Simulation summary

crystal; symmetry; functional; result
CsSmCdTe3; Cmcm; r2SCAN+rVV10; "average vibrational frequency of the cesium atoms 53 cm^-1; average vibrational frequency of the samarium atoms 91 cm^-1; average vibrational frequency of the cadmium atoms 98 cm^-1; average vibrational frequency of the tellurium atoms 96 cm^-1"
Sr3InP3; Pnma; r2SCAN+rVV10; "average vibrational frequency of the strontium atoms 113 cm^-1; average vibrational frequency of the indium atoms 121 cm^-1; average vibrational frequency of the phosphorus atoms 224 cm^-1"